Calculated properties

formula	symmetry	functional	result
monoclinic ordered Mg<sub>0.5</sub>Zn<sub>0.5</sub>Se	Cm	MACE-MPA-0 (machine-learned potential)	arithmetic mean of the Voigt and Reuss shear moduli 19.61 GPa; polycrystalline Young's modulus (Hill) 51.94 GPa
EuPd2Ge	Pnma	PBE+U	E<sub>form</sub> -0.72 eV per atom